- MgHg4Te5 [I-4m2], temperature: 100: r2SCAN four-phonon scattering fraction for heat-carrying modes at 100 K from the Boltzmann transport equation with r2SCAN 31.4 %, phonon MFP at 50% of cumulative κ_L at 100 K from the Boltzmann transport equation with r2SCAN 154.7 nm
- Ag4Mo5O17 [No. 2], temperature: 100: r2SCAN four-phonon scattering fraction for heat-carrying modes at 100 K from the Boltzmann transport equation with r2SCAN 8.2 %, phonon MFP at 50% of cumulative κ_L at 100 K from the Boltzmann transport equation with r2SCAN 14.8 nm